| formula | space group | theory | energy of formation [eV/atom] |
|---|---|---|---|
| Mg2Ag2Bi | P4/mbm | r2SCAN | -0.08 |
| FrLiTe | P4/nmm | r2SCAN+rVV10 | -1.22 |